Within r2SCAN meta-GGA, As2Ba2EuO8 (R-3m, #166) is found to have a field gradient Vzz (Ba) of -11.2 ×10²¹ V/m², a field gradient's asymmetry (Ba) of 0.00, a quadrupole coupling size (Ba) of 63.8 MHz, a highest NQR line (Ba) of 31.9 MHz, a field gradient Vzz (Eu) of -21.1 ×10²¹ V/m² and a field gradient's asymmetry (Eu) of 0.00.
InSc8Zr2 (C2/m, #12) was studied in r2SCAN meta-GGA, where its field gradient Vzz (Zr) equals -1.39 ×10²¹ V/m², its field gradient's asymmetry (Zr) equals 0.46, its quadrupole coupling size (Zr) equals 5.91 MHz, its highest NQR line (Zr) equals 1.71 MHz, its field gradient Vzz (In) equals 2.81 ×10²¹ V/m² and its field gradient's asymmetry (In) equals 0.95.
Within r2SCAN meta-GGA, CTaV (P3m1, #156) is found to have a field gradient Vzz (Ta) of -0.15 ×10²¹ V/m², a field gradient's asymmetry (Ta) of 0.00, a quadrupole coupling size (Ta) of 11.5 MHz, a highest NQR line (Ta) of 2.46 MHz, a field gradient Vzz (V) of -3.30 ×10²¹ V/m² and a field gradient's asymmetry (V) of 0.00.
AuIr2Te4 (Fd-3m, #227) was studied in r2SCAN+rVV10, where its field gradient Vzz (Te) equals 5.21 ×10²¹ V/m² and its field gradient's asymmetry (Te) equals 0.00.
Within r2SCAN meta-GGA, CrPd9Sb2 (P4/mmm) is found to have a field gradient Vzz (Cr) of -1.65 ×10²¹ V/m², a field gradient's asymmetry (Cr) of 0.00, a quadrupole coupling size (Cr) of 5.97 MHz, a highest NQR line (Cr) of 2.98 MHz, a field gradient Vzz (Sb) of -0.90 ×10²¹ V/m² and a field gradient's asymmetry (Sb) of 0.00.
Within r2SCAN meta-GGA, AgCuO2 (C2/m, #12) is found to have a field gradient Vzz (Ag) of -13.2 ×10²¹ V/m², a field gradient's asymmetry (Ag) of 0.43, a field gradient Vzz (Cu) of -11.8 ×10²¹ V/m², a field gradient's asymmetry (Cu) of 0.23, a quadrupole coupling size (Cu) of 62.7 MHz and a highest NQR line (Cu) of 31.6 MHz.
K5NaCl6 (C2/m) was studied in r2SCAN+rVV10, where its field gradient Vzz (Na) equals -0.046 ×10²¹ V/m², its field gradient's asymmetry (Na) equals 0.30, its quadrupole coupling size (Na) equals 0.116 MHz and its highest NQR line (Na) equals 0.059 MHz.
Ti2Ni2Rh2GaAl (P-4m2) was studied in r2SCAN meta-GGA, where its field gradient Vzz (Ga) equals 1.75 ×10²¹ V/m², its field gradient's asymmetry (Ga) equals 0.00, its quadrupole coupling size (Ga) equals 7.23 MHz, its highest NQR line (Ga) equals 3.61 MHz, its field gradient Vzz (Al) equals 0.27 ×10²¹ V/m² and its field gradient's asymmetry (Al) equals 0.00.